Calculations on an O atom (in FeHO; bonded to H and Fe; accepting an H bond from O) of the adsorbed product of the step O-Fe(C5H5)* + H2O → O-Fe(OH)* + CpH (earlier: FeCp2 binds at O-H and loses Cp as CpH) on low-cristobalite SiO2 (101) facet terminated by single silanols at 4.9/nm² (coverage 0.61 per nm²) with r2SCAN ΔSCF on r2SCAN+rVV10 geometries (remark: its lab check passed, but had no case like this; the product may have lower forms) yield an O 1s core-level binding energy (CLBE, from the surface's pre-adsorption vacuum level, aligned to one measured peak) of 537.11 eV, an O 1s chemical shift referenced to the substrate's own O 1s line of -0.86 eV, a ΔBE_initial(O 1s) vs. substrate peak of -0.87 eV and a final-state relaxation term in BE(O 1s) − BE(substrate O 1s) of 0.01 eV.